First-principles data

## rhombohedral KS2Sm [R-3m, #166]
a model fitted to full electron-phonon transport (PBEsol, on bands fitted to HSE06's) results
remark: not converged
maximum n-type power factor (direction-averaged, from a model fitted to full matrix elements): 6.0 μW/(cm K²)

## orthorhombic SiSr2, carriers: both
a model fitted to full electron-phonon transport (PBEsol, on bands fitted to HSE06's) results
maximum n-type power factor (direction-averaged, from a model fitted to full matrix elements): 7.1 μW/(cm K²)

## tetragonal CuGa3P2Se2 [P-4m2, #115]
a model fitted to full electron-phonon transport (PBEsol, on bands fitted to HSE06's, with spin-orbit coupling) results
remark: not converged
maximum n-type power factor (direction-averaged, from a model fitted to full matrix elements): 16 μW/(cm K²)

## BaCu2O2 [I41/amd]
a model fitted to full electron-phonon transport (PBEsol, on bands fitted to HSE06's) results
maximum n-type power factor (direction-averaged, from a model fitted to full matrix elements): 2.6 μW/(cm K²)

## delafossite AgAlO2 [R-3m, #166]
a model fitted to full electron-phonon transport (PBEsol, on bands fitted to HSE06's) results
maximum n-type power factor (direction-averaged, from a model fitted to full matrix elements): 8.4 μW/(cm K²)

## ScInN2 [P-4m2]
a model fitted to full electron-phonon transport (PBEsol, on bands fitted to HSE06's) results
maximum n-type power factor (direction-averaged, from a model fitted to full matrix elements): 14 μW/(cm K²)

## trigonal AlGeO3 [P-31m, #162]
a model fitted to full electron-phonon transport (PBEsol, on bands fitted to HSE06's) results
maximum n-type power factor (direction-averaged, from a model fitted to full matrix elements): 5.0 μW/(cm K²)

## SnGeO4 [Cmmm]
a model fitted to full electron-phonon transport (PBEsol, on bands fitted to HSE06's) results
maximum n-type power factor (direction-averaged, from a model fitted to full matrix elements): 4.9 μW/(cm K²)